Simulation summary

Ca on Al's site next to Li on Al's site in wurtzite AlN [P63mc] was studied in PBE0 (remark: the host may rearrange around Ca_Al–Li_Al(+2); the host may rearrange around Ca_Al–Li_Al(+1)), where its (+/2+) double donor level above the valence band equals 0.47 eV.
A substitutional Li impurity at the Mg site (Li_Mg) in TiMg6O8 [Fm-3m] was studied in HSE (remark: further charges may be stable), where its (-/0) acceptor level above the valence band equals 0.64 eV and its (-/0) acceptor level below the conduction band equals 4.83 eV.
Within HSE, U vacancy in Ba2CaUO6 [C2/m] is found to have a (2+/3+) triple donor level above the valence band of 0.77 eV, a (2+/3+) triple donor level below the conduction band of 3.35 eV, a (0/2+) transition level above the valence band of 2.10 eV, a (0/2+) transition level below the conduction band of 2.02 eV, a (2-/0) transition level above the valence band of 2.13 eV and a (2-/0) transition level below the conduction band of 1.98 eV.
Si on Ga's site in luzonite-type InGa3P4 [P-43m] was studied in HSE, where its (0/+) donor level above the valence band equals 2.03 eV and its (0/+) donor level below the conduction band equals 0.02 eV.
A substitutional Li impurity at the Sr site (Li_Sr) in PtZnSr3O6 [R-3c] was studied in r2SCAN with HSE06 band edges (remark: further charges may be stable), where its (-/0) acceptor level above the valence band equals 0.78 eV and its (-/0) acceptor level below the conduction band equals 3.61 eV.
A substitutional K impurity at the Ba site (K_Ba) in Ag5LaBa2S6 [C2/m] was studied in HSE, where its (-/0) acceptor level above the valence band equals 0.06 eV and its (-/0) acceptor level below the conduction band equals 2.19 eV.
Within DD-RSH-CAM, an As vacancy defect (Vac_As) in ordered Ga0.875Al0.125As [F-43m] (crystallographic site 16e, x/a = 0.88, y/b = 0.88, z/c = 0.88) (remark: further charges may be stable) is found to have a (+/3+) transition level above the valence band of 0.16 eV, a (+/3+) transition level below the conduction band of 1.48 eV, a (-/+) transition level above the valence band of 0.92 eV, a (-/+) transition level below the conduction band of 0.72 eV, a (3-/-) transition level above the valence band of 1.53 eV and a (3-/-) transition level below the conduction band of 0.11 eV.
Within r2SCAN+rVV10 with HSE06 band edges, a Te interstitial (Te_i) in ordered Mg0.5Cd0.5Te [Pmn21] (remark: further charges may be stable) is found to have a (0/+) donor level above the valence band of 0.26 eV, a (0/+) donor level below the conduction band of 2.09 eV, a (2-/0) transition level above the valence band of 2.25 eV and a (2-/0) transition level below the conduction band of 0.10 eV.
A substitutional Br impurity at the Se site (Br_Se) in La10Se19 [P42/n] (crystallographic site 2a located at 0.25, 0.25, 0.25) was studied in HSE, where its (0/+) donor level above the valence band equals 1.04 eV and its (0/+) donor level below the conduction band equals 0.01 eV.
A H vacancy defect (Vac_H) in C16H17N3O4 [P-1] (2i site at (0.19, 0.44, 0.7)) was studied in r2SCAN+rVV10 with HSE06 band edges (remark: further charges may be stable), where its (-/0) acceptor level above the valence band equals 1.68 eV and its (-/0) acceptor level below the conduction band equals 0.92 eV.
Within HSE, a Te vacancy defect (Vac_Te) in InZn2AgTe4 [I-42m] is found to have a (0/2+) transition level above the valence band of 0.40 eV, a (0/2+) transition level below the conduction band of 1.13 eV, a (2-/0) transition level above the valence band of 1.52 eV and a (2-/0) transition level below the conduction band of 0.01 eV.
Within r2SCAN+rVV10 with HSE06 band edges, H vacancy in C19H13BrO3S [P-1] (site 2i at 0.44 0.95 0.29) (remark: further charges may be stable) is found to have a (-/0) acceptor level above the valence band of 2.35 eV and a (-/0) acceptor level below the conduction band of 1.17 eV.
Cr on Mg's site in BaMgAsF [P4/nmm] was studied in HSE, where its (+/2+) double donor level above the valence band equals 0.06 eV, its (+/2+) double donor level below the conduction band equals 2.14 eV, its (0/+) donor level above the valence band equals 0.55 eV, its (0/+) donor level below the conduction band equals 1.65 eV, its (-/0) acceptor level above the valence band equals 1.28 eV and its (-/0) acceptor level below the conduction band equals 0.92 eV.
A substitutional P impurity at the Si site complexed with a substitutional P impurity at the Si site (P_Si–P_Si) in hafnium(IV) silicate (HfSiO4) [I41/amd] was studied in HSE (remark: some electrons of P_Si–P_Si(-4) may be the host's own; P_Si–P_Si(-4) may not be converged; some electrons of P_Si–P_Si(-6) may be the host's own; P_Si–P_Si(-6) may not be converged; the host may rearrange around P_Si–P_Si(-6)), where its (6-/4-) transition level above the valence band equals 6.81 eV and its (6-/4-) transition level below the conduction band equals 0.43 eV.
Within DD-RSH-CAM, a substitutional C impurity at the O site (C_O) in Gd2S3-type yttrium sesquioxide (direct coordinates 0.13 0.25 0.78, Wyckoff symbol 4c) (remark: further charges may be stable) is found to have a (+/4+) transition level above the valence band of 3.15 eV, a (+/4+) transition level below the conduction band of 2.23 eV, a (0/+) donor level above the valence band of 3.64 eV, a (0/+) donor level below the conduction band of 1.74 eV, a (-/0) acceptor level above the valence band of 4.06 eV and a (-/0) acceptor level below the conduction band of 1.32 eV.
A substitutional N impurity at the Se site (N_Se) in Ba6Te3SeS2 [C2/m] was studied in HSE, where its (0/+) donor level above the valence band equals 0.47 eV, its (0/+) donor level below the conduction band equals 1.88 eV, its (-/0) acceptor level above the valence band equals 1.44 eV and its (-/0) acceptor level below the conduction band equals 0.91 eV.
A substitutional Be impurity at the Al site complexed with a substitutional Be impurity at the Al site (Be_Al–Be_Al) in aluminium arsenide (AlAs) was studied in r²SCAN, where its (2-/-) double acceptor level above the valence band equals 0.35 eV.
In on Cd's site in Ag2CdGeTe3Se [Cm] was studied in HSE, where its (0/+) donor level above the valence band equals 0.63 eV and its (0/+) donor level below the conduction band equals 0.01 eV.
A Hg vacancy defect (Vac_Hg) in SnHgCu2Te2Se2 [C2] was studied in r2SCAN+rVV10 with HSE06 band edges, where its (-/0) acceptor level above the valence band equals 0.04 eV, its (-/0) acceptor level below the conduction band equals 0.33 eV, its (2-/-) double acceptor level above the valence band equals 0.17 eV and its (2-/-) double acceptor level below the conduction band equals 0.20 eV.
A substitutional S impurity at the O site complexed with Li at an interstitial site (S_O–Li_i) in beta-gallium sesquioxide [C2/m] was studied in r²SCAN, where its (+/3+) transition level above the valence band equals 0.39 eV.
Antisite Nb on the Ag sublattice (Nb_Ag) in NbAg3S4 [P-43m] was studied in DD-RSH-CAM, where its (0/+) donor level above the valence band equals 1.25 eV, its (0/+) donor level below the conduction band equals 2.15 eV, its (-/0) acceptor level above the valence band equals 2.85 eV and its (-/0) acceptor level below the conduction band equals 0.55 eV.
A vanadium interstitial in beta-silver vanadium trioxide [Cm] was studied in HSE, where its (0/+) donor level above the valence band equals 1.90 eV and its (0/+) donor level below the conduction band equals 0.95 eV.
W on Ta's site in Ba4Ta2O9 [P63/m] was studied in HSE, where its (0/+) donor level above the valence band equals 4.05 eV, its (0/+) donor level below the conduction band equals 1.54 eV, its (-/0) acceptor level above the valence band equals 4.63 eV and its (-/0) acceptor level below the conduction band equals 0.96 eV.
Within HSE, Cl on O's site in Sr2Bi2O7 [Imma] (site 8h at 0 0.09 0.27) (remark: further charges may be stable) is found to have a (0/+) donor level above the valence band of 1.66 eV and a (0/+) donor level below the conduction band of 0.01 eV.
A substitutional La impurity at the Ca site (La_Ca) in calcium pyrotantalate (Ca2Ta2O7) [C2/m] was studied in HSE (remark: further charges may be stable), where its (-/+) transition level above the valence band equals 5.50 eV and its (-/+) transition level below the conduction band equals 0.75 eV.
Within HSE, a substitutional Sc impurity at the Hf site (Sc_Hf) in cotunnite hafnium(IV) oxide [Pnma] is found to have a (-/+) transition level above the valence band of 0.84 eV and a (-/+) transition level below the conduction band of 4.14 eV.
A P vacancy defect (Vac_P) in beta-ruthenium tetraphosphide (2i site at (0.27, 0.43, 0.45)) was studied in HSE (remark: further charges may be stable), where its (3-/2-) triple acceptor level above the valence band equals 1.76 eV and its (3-/2-) triple acceptor level below the conduction band equals 0.16 eV.
In on Cd's site in HgCd3S4 [P-43m] was studied in HSE, where its (0/+) donor level above the valence band equals 1.65 eV and its (0/+) donor level below the conduction band equals 0.01 eV.
La on Ag's site in LaAgOTe [P4/nmm] was studied in HSE, where its (+/2+) double donor level above the valence band equals 1.37 eV, its (+/2+) double donor level below the conduction band equals 1.03 eV, its (0/+) donor level above the valence band equals 1.62 eV, its (0/+) donor level below the conduction band equals 0.77 eV, its (-/0) acceptor level above the valence band equals 1.71 eV and its (-/0) acceptor level below the conduction band equals 0.68 eV.
Within DD-RSH-CAM, a Te vacancy defect (Vac_Te) in Al2CuAgTe4 [I-4] is found to have a (0/2+) transition level above the valence band of 0.46 eV, a (0/2+) transition level below the conduction band of 2.08 eV, a (-/0) acceptor level above the valence band of 1.37 eV, a (-/0) acceptor level below the conduction band of 1.18 eV, a (2-/-) double acceptor level above the valence band of 1.77 eV and a (2-/-) double acceptor level below the conduction band of 0.77 eV.
Within HSE, a substitutional Mg impurity at the Hf site complexed with a substitutional Y impurity at the Zr site (Mg_Hf–Y_Zr) in ordered Hf0.5Zr0.5O2 [Pc] (atomically ordered alloy) is found to have a (3-/-) transition level above the valence band of 1.34 eV and a (3-/-) transition level below the conduction band of 4.24 eV.
Within HSE, a substitutional P impurity at the Si site complexed with a substitutional Sc impurity at the Si site (P_Si–Sc_Si) in 4H-carborundum [P63mc] is found to have a (0/+) donor level above the valence band of 0.17 eV and a (0/+) donor level below the conduction band of 2.97 eV.